{"formula": "bare β-Si3N4(0001)", "case": "reaction BCl3 → BCl2* + Cl* (dissociative adsorption), 1.50 nm² cell", "xc": "HSE06-D3(BJ)//r2SCAN+rVV10", "calculated band gap of the thin slab before the reaction step (surface states included) [eV]": 3.77, "E_HOMO − E_vac of the slab before the reaction step [eV]": -6.76, "energy of the slab's lowest unoccupied state relative to the vacuum level before reaction [eV]": -2.99, "calculated E_gap (thin slab, incl. surface states, products adsorbed) [eV]": 3.74}
{"formula": "Ge(111) surface with each topmost Ge atom bonded to one H atom", "case": "etch step (*Ge)SiH2(OH) + H2O(g) → *GeH + SiH2(OH)2(g) (H2O breaking the last Si-Ge back bond), lateral cell size: 1.25 nm²", "xc": "r2SCAN+rVV10", "remark": "its k-points omit Γ, so the gap may be too wide", "calculated initial thin-slab band gap including surface states [eV]": 1.48, "calculated thin-slab band gap including surface states at the transition state [eV]": 1.46, "calculated thin-slab E_gap incl. surface states after reaction and desorption of any volatile product [eV]": 1.49}
{"formula": "bare GaN(10-10)", "case": "reaction Si2Cl6 → SiCl3* + SiCl3* (dissociative adsorption; SiCl3 = trichlorosilyl), computational cell spanning 0.99 nm^2", "xc": "r2SCAN+rVV10", "calculated band gap of the thin slab before the reaction step (surface states included) [eV]": 1.91, "calculated energy gap of the reacted thin slab including surface states once any gaseous product has left [eV]": 1.97}
{"formula": "adsorbate-free α-quartz SiO2(0001) slab capped by siloxane linkages", "case": "reaction SiH2(NEt2)2 → SiH2(NEt2)* + NEt2* (dissociative adsorption), computational cell spanning 1.44 nm^2", "xc": "HSE06-D3(BJ)//r2SCAN+rVV10", "remark": "another bond may react more easily; may be largely strain; one edge is a state of the slab's back", "calculated E_gap (thin slab, incl. surface states, products adsorbed) [eV]": 4.58}
{"formula": "Si(100)-2×1 fully terminated by H–Si–Si–H dimers", "case": "reaction Si-H* + Al(OiPr)3 → Si-Al(OiPr)2* + iPrOH (ligand exchange on a hydrogen-ended surface), computational cell spanning 1.18 nm^2", "xc": "r2SCAN+rVV10", "remark": "crowded by its periodic images; its k-points omit Γ, so the gap may be too wide", "calculated band gap of the thin slab at the transition state (surface states included) [eV]": 1.69}